Within PBEsol on HSE06 geometries, a Mo-on-Zr substitution (Mo_{Zr}) in baddeleyite (zirconium oxide) (charge -1, spin 3/2, about C1 symmetry, nucleus: Mo with 6 O at 2.03 to 2.25 Å, part of the defect and with the most spin) (remark: transition-metal guests' couplings missed their lab check; the orbital term is left out, and may be large) is found to have an isotropic ⁹⁵Mo hyperfine coupling a of 61.1 MHz and a molybdenum-95 axial hyperfine coupling b (A∥ = a + 2b) of -2.25 MHz. Within r²SCAN, In on Al's site near the interface of amorphous Al2O3 on amorphous In3GaZn2O8 (0.3 Å into the amorphous Al2O3 from interface 1, at a site bonded to 4 O) (remark: one site in one model; shallow levels aren't counted; a charge may be bound only by the small cell) is found to have an equilibrium charge state for E_F = E_VBM of a-In3GaZn2O8 of 1 e and a charge state of lowest formation energy at the conduction band minimum of amorphous In3GaZn2O8 of 0.00 e. Within r²SCAN+rVV10, the reaction O-H* + SiH(NMe2)3 → O-SiH(NMe2)2* + HNMe2 (first ligand exchange) on chlorinated α-Al2O3(0001) (terminal Cl: 5.1 per nm², bridging OH: 5.1 per nm²) (lateral cell area of 1.37 nm²) (remark: this method missed its lab check on barriers; the path ends above the lowest product, and the step's own rise may be far lower) is found to have an overall energy barrier including desorption (largest rise from any state to a later one) of 3.01 eV. Bi at the Mo(110)/Ru(0001) coincidence interface (1.05 nm² of interface per solute atom, supercell with 15:16 surface cells, rotation angle 24.7°, in-plane strains in Ru of 3% and 0.9%) was studied in r²SCAN (remark: this method missed its lab check; an idealized interface, with no sites tried inside the Ru), where its solute-induced change in the work of separation per solute atom in the Rice-Wang model, solute on the Mo side after fracture (negative = embrittling) equals -3.33 eV and its W_sep(segregated) − W_sep(clean), solute on the Mo free surface equals -0.51 J/m². Within harmonic transition-state theory on rev-vdW-DF2, Ti(CH3)Cl3* → Ti(CH2)Cl3* + H* on the Al-terminated Al3Ti(110) surface with 7.1 CH3/nm² preadsorbed (lateral cell area: 1.4 nm²) (remark: this method missed its lab check on clean surfaces' barriers; the layer has a lower arrangement that the search missed; the layer rearranges into a higher form than its reference, and a lower one may exist; the search may have missed a lower arrangement of the layer; the layer is metastable; a lower path may have been missed; may be too fast, as any rise to the separated fragments isn't counted) is found to have a log10 of the reactive uptake coefficient at 300 °C, excluding site blocking by the layer of -17.4. TaI5 + CH3SH → Ta(CH3S)I4 + HI (gas-phase protonolysis) was studied in ωB97X-D3(BJ), where its Δ_rS(298 K, 1 bar) equals -12.0 J/(mol K) and its ZPE contribution to the enthalpy of reaction equals -4.6 kJ/mol. Within HSE06 on r²SCAN geometries, an O atom (bonded to 2 Ga and 1 Zn; 3.45 Å from the defect) at an O vacancy (charge 0; the missing O was bonded to 3 Ga; nearest metals Ga at 1.6 Å, Ga at 1.7 Å, Ga at 2.4 Å, Zn at 3.0 Å and Zn at 3.4 Å) in amorphous oxide of Ga and Zn in the atomic ratio 1:1 (remark: such values missed their lab check; a learned potential made the glass) is found to have a ¹⁷O quadrupolar coupling constant C_Q of 5.01 MHz. The reaction O-Co(iPr-amd)* + N2H4 → O-Co(NHNH2)* + HiPr-amd (co-reactant's ligand exchange; following O-H* + Co(iPr-amd)2 → O-Co(iPr-amd)* + HiPr-amd; the grafted Co is bonded to one O and one OH of the surface; iPr-amd = N,N'-diisopropylacetamidinato) on α-cristobalite SiO2(101) with 4.9 single silanols per nm² (1.63 nm² cell) was studied in transition-state theory on ωB97M-V//r²SCAN+rVV10 (remark: r2SCAN+rVV10 missed its lab check on barriers; the products lie above the transition state; the reference surface isn't in its lowest form; the reference surface relaxed to a lower form), where its log10 of the surface reaction rate constant in s⁻¹, starting from the adsorbed state, at 100 °C equals 6.5, its log10 of the surface reaction rate constant in s⁻¹, starting from the adsorbed state, at 200 °C equals 7.8, its log10 of the surface reaction rate constant in s⁻¹, starting from the adsorbed state, at 300 °C equals 8.7 and its log10 of the surface reaction rate constant in s⁻¹, starting from the adsorbed state, at 400 °C equals 9.3. A C atom (in C5H7O2; bonded to H and 2 C, and to W of the surface) of the adsorbed product of the step Cu(acac)2 → Cu(acac)* + acac* on pristine W(110) (adsorbate coverage of 0.88 per nm²) was studied in r²SCAN on r²SCAN+rVV10 geometries (remark: the product may have lower forms), where its C Bader charge (ground state) equals -0.21 e, its q_Bader(C) with the core hole (hole charge included) equals -1.25 e and its ΔN_Bader of the adsorbate (core-hole state minus ground state, overestimates charge transfer) equals 0.88. antipolar orthorhombic (Pbca) Hf0.5Zr0.5O2 with Ba on 3.12% of the cation sites and compensating vacancies on 1.56% of the O sites (clamped to the polar phase's (001) plane at +2% biaxial strain, in its own lowest orientation, one quasi-random Zr16Hf15BaO63 cell) was studied in r²SCAN (remark: not checked against measurements), where its calculated band gap E_g (counting any defect levels) equals 4.38 eV. Within optB88-vdW//rev-vdW-DF2, the reaction Hf(HCl)CpNCl2* → HfCpNCl2* + HCl* on Hf/N-terminated HfN(100) (remark: the same calculation in rev-vdW-DF2 missed its lab check; an adsorbate's ring lies on the surface, and has nearly left its metal; freeing the products takes more than this barrier; only an estimate, as no saddle converged; a reactant or product has no intact minimum) is found to have an activation energy (E_a) relative to the adsorbed reactant state of 0.19 eV. Zr in place of one Si atom 2.6 Å below the Si-terminated MnP-type RhSi(011) surface (axes b < a < c) was studied in rev-vdW-DF2 (remark: this method missed its lab check on pure metals), where its formation energy of substitutional Zr on the Si site (referenced to the elemental solids) equals 0.39 eV. the bimolecular gas-phase exchange SiF2(CH3)2 + Al(CH3)3 → SiF(CH3)3 + Al(CH3)2F was studied in ωB97M-V//ωB97X-D3(BJ) (remark: not checked against measurements), where its 298 K reaction enthalpy equals -41.3 kJ/mol, its Gibbs free energy of the products relative to the reactants at 100 °C and 1 bar equals -42.1 kJ/mol, its Gibbs free energy of the products relative to the reactants at 200 °C and 1 bar equals -42.7 kJ/mol, its Gibbs free energy of the products relative to the reactants at 300 °C and 1 bar equals -43.3 kJ/mol and its Gibbs free energy of the products relative to the reactants at 400 °C and 1 bar equals -43.9 kJ/mol. The band of the O-H stretch of hydrogen-bonded OH bonded to Ga and In (the lower in wavenumber of 2 such; one mode per cell) at the reacting site after the step O-H* + MoO2Cl2 → O-MoO2Cl* + HCl on a-InGaZnO4 terminated by OH at an areal density of 6.9 nm⁻² (A_cell = 1.2 nm²) was studied in GGA-PBEsol (remark: not checked against measurements; one small patch, and a learned potential made the glass; the product may have lower forms; rough, from few k-points), where its IR intensity per cell summed over both in-plane directions equals 2300 km/mol. In replacing Al near the interface of an amorphous Al2O3 layer on amorphous InGa3Zn2O8 (z = 2.3 Å into a-Al2O3 (z = 0 at interface 2), bonding neighbors: 4 O) was studied in HSE (remark: one site in one model; a metastable level; involves a charge at which the stack's own anions bond to each other; this method missed its lab check), where its thermodynamic charge-state transition energy (+2/+1) measured from the valence band top of amorphous InGa3Zn2O8 equals 1.40 eV, its (+2/+1) charge transition level below the CBM of amorphous InGa3Zn2O8 equals 1.46 eV, its thermodynamic charge-state transition energy (+2/+1) measured from the valence band top of amorphous Al2O3 equals 1.06 eV and its (+2/+1) charge transition level below the CBM of amorphous Al2O3 equals 4.38 eV. An ordered monolayer of the alkene C12H7F17 (C-H* + R-CH=CH2 → C-CH2CH2R*, R = 1H,1H,2H,2H-perfluorodecyl) on H-saturated diamond(111) with a single H bonded to each surface C atom (2.61 molecules per square nanometre, with 1 in the computational cell) was studied in rev-vdW-DF2 (remark: not checked against measurements), where its average reaction energy per adsorbate (uncoated surface and gas as reference, negative = favourable) equals -0.90 eV and its reaction energy per unit area relative to the uncoated surface and gas-phase molecules (negative = favorable) equals -2.3 eV/nm². Within r²SCAN, a pair of substitutional In and Mn atoms on the Ag sublattice of elemental silver [No. 225] (4.11 Å pair in a 108-site cell, parent sites 4.11 Å apart, 4 host atoms common to both first shells) (remark: this method missed its lab check on indium's pairs in Cu and Ag) is found to have an E_bind (> 0 attractive, < 0 repulsive) of 0.001 eV. Within rev-vdW-DF2, the band of the Hf-O stretch of OH bonded to Hf (mixed with the torsion of OH bonded to Hf; one mode per cell) at the reacting site before the step O-H* + AlEt3 → O-AlEt2* + C2H6 on hydroxylated m-HfO2(-111) with 2.3 terminal and 2.3 bridging OH groups per nm² (A_cell = 1.3 nm²) (remark: such values missed their lab check in r2SCAN+rVV10) is found to have a vibrational frequency in the harmonic approximation of 526 cm⁻¹. the bimolecular gas-phase exchange NiCl2 + SiH2Cl2 → NiHCl + SiHCl3 was studied in CCSD(T)//ωB97X-D3(BJ) (remark: not checked against measurements; its basis overbinds saddles with such heavy atoms, so the barrier is probably too low), where its TS enthalpy at 298 K vs. separated reactants (triplet path, step 2 of 2) equals 33.1 kJ/mol. Within LAK with a full core hole on r²SCAN geometries, an O atom (neighbours Ga at 1.94 Å (which has 4 O), Zn at 1.96 Å (4 O), Zn at 1.97 Å (4 O), Zn at 2.01 Å (3 O); 2.57 Å from the defect) at an O vacancy (charge +2; the missing O was bonded to 4 Zn; nearest metals Zn at 2.4 Å, Zn at 2.8 Å, Zn at 3.0 Å, Zn at 3.1 Å and Ga at 3.6 Å) in a-InGaZnO (In:Ga:Zn = 1:3:6) (smeared by 1 eV, energy axis anchored to the peak position measured for ZnO) (remark: such values missed their lab check; a learned potential made the glass; includes a lasting rearrangement of the glass) is found to have an E_onset (O K-edge, σ = 0.25 Mb) of 532.33 eV, a spectral centroid E_c of the oxygen K-edge absorption in the range 528 to 548 eV of 538.61 eV, an O K-edge XAS peak position (1st of 4 peaks) of 533.9 eV, a photon energy of O K-edge absorption peak 2 of 4 of 535.5 eV, an O K-edge XANES peak position (peak 3 of 4) of 537.3 eV and a 4th peak energy in O K-XANES (of 4 peaks) of 543.8 eV. Within r²SCAN, an isolated [110] nanowire with a diameter of 1.02 nm, made of tantalum mononitride [No. 225] (Ta12N12 per period, 24 atoms in total) (remark: this method missed its lab check on elements' work functions; magnetic here, unlike the bulk, perhaps spuriously) is found to have a work function Φ of 4.11 eV. the step CH3CH2OH* → CH3CHOH* + H* on DMPD-precovered Ru(0001) (1.3 DMPD/nm²) (1.59 nm² cell, dmpd: 2,4-dimethylpentadienyl) was studied in harmonic transition-state theory on RPBE//rev-vdW-DF2 (remark: the reactant is unbound in this method, so this means little), where its log10(k_f/s⁻¹) at 200 °C equals 4.6, its log10(k_f/s⁻¹) at 300 °C equals 6.0 and its log10(k_f/s⁻¹) at 400 °C equals 6.9. C on O's site with added H near the interface of amorphous SiO2 on amorphous InGaZnO4 (6.4 Å into the amorphous InGaZnO4 from interface 2) was studied in r²SCAN (remark: one site in one model; includes a wider rearrangement of the stack; an unsure charge correction; its depth differs with its charge; not checked against measurements), where its reaction energy of passivation with H2 as the atomic reservoir, E_F at midgap of amorphous InGaZnO4 (negative if exothermic) equals -1.31 eV. An O atom (bonded to 2 Ga and 1 Zn; 3.43 Å from the defect) at an O vacancy (charge +2; the missing O was bonded to 2 Ga and 2 Zn; nearest metals Ga at 2.0 Å, Zn at 2.4 Å, Ga at 2.8 Å, Zn at 2.9 Å and Zn at 3.3 Å) in a-InGaZnO (In:Ga:Zn = 1:4:1) was studied in HSE06 on r²SCAN geometries (remark: such values missed their lab check; a learned potential made the glass), where its ¹⁷O quadrupolar coupling constant C_Q equals 3.40 MHz.